Computed values

Within DFT (r2SCAN), the nitrogen–zirconium complex (N(O)–Zr(Hf)) in monoclinic HfO2 (#14) (charge -1, on the O site with 4 Hf at 2.14 to 2.25 Å) (remark: such values missed their lab check) is found to have a defect-induced change in the 1s binding energy of one oxygen atom 2.1 Å from the center of the defect (initial-state model, relative to the perfect crystal) of -0.34 eV, an initial-state chemical shift of the O 1s binding energy with respect to the defect-free host, averaged over 2 atoms located 2.2 Å from the center of the defect of -0.26 eV, a mean O 1s BE shift vs. defect-free bulk in the initial-state approximation (2 atoms 3.0 Å from the defect centre, lower-valued of 2 groups at this distance) of -0.26 eV, an O 1s BE(defective) − BE(pristine), initial state only, single atom, higher-valued of 2 kinds of site at 3.0 Å from the defect centre of -0.20 eV, a defect-induced change in the 1s binding energy of one oxygen atom 3.3 Å from the center of the defect (initial-state model, relative to the perfect crystal) of -0.26 eV and an initial-state chemical shift of the O 1s binding energy with respect to the defect-free host, averaged over 2 atoms located 3.5 Å from the center of the defect of -0.22 eV.